{"formula": "O₃ on the GaAs(100)-(2×2):As-S dimer surface", "case": "coverage 0.78 per nm², reacted: split into 3 × O (on As and Ga), 2 O-O bonds opened", "xc": "r²SCAN+rVV10", "remark": "not checked against measurements; other products may be lower", "reactive adsorption energy from the gas (negative if exothermic) [eV]": -7.68}
{"formula": "4H-silicon carbide", "case": "defect pair of a P-on-C substitution and a Be-on-Si substitution, 4H polytype, charge 0, spin 1/2, on the hexagonal site of Si and the quasi-cubic site of C, about C1 symmetry, nucleus: C with 1 Be at 1.81 Å and 3 Si at 1.85 to 1.86 Å, 2.95 Å from the atom with the most spin", "xc": "DD-PBE0 on HSE06 geometries", "isotropic ¹³C hyperfine coupling constant [MHz]": 11.3, "dipolar ¹³C hyperfine coupling constant T (A∥ = a_iso + 2T) [MHz]": 7.40, "integrated spin magnetization in the atom's Voronoi volume [electrons]": 0.070}